Simulation summary

DFT-HSE06 gives Si$_2$GeO$_6$ (space group C222, No. 21) (remark: doubtful: it includes the strain energy of another functional's geometry) an energy of mixing from SiO2 and GeO2 in the P6422 structure of 1.343 meV/atom.